According to LDA + Landauer transport, substitutional Mn on the Mo site at the (112)[1-10] symmetric tilt grain boundary of C11b MoSi2 (solute concentration per unit boundary area: 1.22 nm⁻²) (remark: the same calculation in r2SCAN missed its lab check on pure metals' clean boundaries; the functionals differ widely on the added resistance; what a magnetic solute adds depends strongly on the functional; the functionals differ on the solute's moment; may not be converged; sensitive to the cell, as the crystal has few channels; its magnetic state is unsure) has a specific resistance added to the clean boundary's of 1.1 fΩ m², a specific resistance of 14.8 fΩ m², a mean electron reflection probability of 68.3 % and a Landauer conductance per area of 0.04602 ×10¹⁵ S/m².
According to DFT-r2SCAN, an SnS-type monolayer of SnSe (at +4% biaxial strain, in a form with no polar shift, on the polar form's lattice) (remark: not checked against measurements) has an energy relative to the polar form of 306.07 meV per 4-atom cell.
According to PBEsol on HSE06 geometries, a defect pair of a Zn-on-Ga antisite and a Zn-on-Ga antisite in indium gallium zinc oxide (InGaZnO4) [P2/m] (Ga and Zn ordered in rows, charge 0, spin 1, about C2h symmetry, nucleus: Zn with 4 O at 1.93 to 2.01 Å, part of the defect, 2.01 Å from the atom with the most spin, mean of 2 alike) (remark: a mean over unlike nuclei or directions; not a gapped ground state in this method) has a net spin on the atom (in its Voronoi cell) of 0.050 electrons.
According to LAK on r2SCAN geometries, an O atom (bonded to 1 In and 3 Zn; to 4 Zn without the defect; 3.73 Å from the defect) at an O vacancy (charge 0; the missing O was bonded to 1 In and 3 Zn; nearest metals Zn at 1.4 Å, Zn at 1.8 Å, In at 2.0 Å, Zn at 2.5 Å and Zn at 3.1 Å) in amorphous ternary oxide containing indium and zinc in a mole ratio of 1 to 3 (remark: such values missed their lab check; a learned potential made the glass; the structure isn't a minimum in HSE06) has a quadrupole coupling C_Q of ¹⁷O of 3.39 MHz.